Calculated properties

| Compound | Space group | Functional | Elastic Debye temperature [K] |
|---|---|---|---|
| SrCaMgAsBi | Cmc21 | r²SCAN | 240.7 |